DFT-PBEsol gives FePt₅ (P-62m) a formation enthalpy of -0.07 eV atom⁻¹. r2SCAN+D4 predicts that a Mg₂CuInS₄(100) slab (I-42m) (11.2 Å thick) has an ionization potential of 5.13 eV. r2SCAN+rVV10 gives Cd replacing Au in NbAu₂ (P6/mmm) (1 out of 18) an average DOS within approximately ±0.4 eV of the Fermi level of 0.411 states/eV per atom. BEEF-vdW gives Y₂Ni₄AuAs₃ (P-4m2) an average DOS within approximately ±0.4 eV of the Fermi level of 0.600 states/eV per atom.